Computed values

Q: What does PBEsol give for Ge2 La1 Ni2 (I4/mmm)?
A: The volume is 16.9 Å³/atom.

Task: estimate the SevenNet-l3i5 (machine-learned potential) result for Ge2 O8 Si1 Zr1 (P2/m).
Answer: volume 10.4 Å³/atom